Simulation summary

HCO adsorbed on N/Ti-terminated TiN(100) / rev-vdW-DF2 / shortest bond from adsorbate C to surface N 1.38 Å / shortest bond from adsorbate C to surface Ti 2.54 Å / shortest bond from adsorbate O to surface Ti 2.06 Å / C-H bond length within the adsorbate 1.11 Å / C-O bond length within the adsorbate 1.29 Å